Calculated properties

crystal, symmetry, theory, volume [Å³/atom]
cubic ZnGa₂, Fm3̄m, PBEsol, 17.8